| compound | system | method | remark | nuclear quadrupole coupling constant C_Q of ⁶⁷Zn [MHz] |
|---|---|---|---|---|
| amorphous InGaZnO4 (cooled at 270 K/ps) | Zn atom (bonded to 4 O; 3.74 Å from the defect) at interstitial H (charge -1; as H on metal; nearest metals In at 1.9 Å, In at 1.9 Å, Zn at 2.9 Å, Ga at 3.1 Å and Zn at 3.7 Å) | LAK on r2SCAN geometries | such values missed their lab check; a learned potential made the glass; usually not the lowest form at this charge | -33.1 |